Computed values

NiAg2Cu4 in I4mm / DFT-LDA / N(E) within ~0.2 eV of E_F: 0.365 states/eV per atom
(010) PbCuF4 surface in C2/m, No. 12, 11.5 Å film / r²SCAN / total magnetic moment per atom: 0.08 μ_B/atom
(100) Nb3Ge2 surface in P4/mbm, No. 127, 13.6 Å film / r²SCAN / mean nearest-neighbour (NN) spacing: 2.615 Å / geometric slab thickness excluding atomic radii: 12.35 Å / smallest interatomic separation: 2.567 Å
Cs2RbNbOF5 in I4mm, (100) surface, 13.3 Å film / HISS (remark: doubtful: it includes the strain energy of another functional's geometry) / surface energy: 0.24 J m-2
NiCu3 in C2/m, neutral He interstitial, 32-atom cell, Cu-rich / PET-OMat-S (machine-learned potential) / formation energy: 10.05 eV
(100) LaPtRhGe2 surface in P4/nmm, No. 129, 4.3 Å film / r2SCAN+SOC / surface energy: 1.30 J m-2
Ba2ZnIn, (110) film, about 14 Å thick, with Ca for the outermost Ba / HSE / E_vac − E_F: 3.17 eV
(101) Nb2MoGa2 surface in P4/mbm, No. 127, 10.9 Å film / HSE (remark: doubtful: it includes the strain energy of another functional's geometry) / surface energy: 2.52 J m-2